- (0001) surface of β-Si3N4 covered with NH2 (6.0 nm⁻²) and NH (6.0 nm⁻²), reaction N-Zr(C5H5)(NH2)2* + NH3 → N-Zr(NH2)3* + CpH (co-reactant's ligand exchange; following N-H* + ZrCp(NMe2)3 → N-Zr(C5H5)(NMe2)2* + HNMe2 and then N-Zr(C5H5)(NMe2)2* + NH3 → N-Zr(C5H5)(NH2)(NMe2)* + HNMe2 and then N-Zr(C5H5)(NH2)(NMe2)* + NH3 → N-Zr(C5H5)(NH2)2* + HNMe2; the grafted Zr is bonded to one NH of the surface), simulation cell of area 1.50 nm²: r2SCAN+rVV10 E_HOMO − E_vac of the slab before the reaction step -4.38 eV, energy of the slab's lowest unoccupied state relative to the vacuum level before reaction -0.74 eV, out-of-plane dipole moment change per cell from the starting surface to the transition state (outward positive) 0.10 e Å, Hirshfeld charge at the TS geometry of the Zr atom taking part in the reaction 0.99 e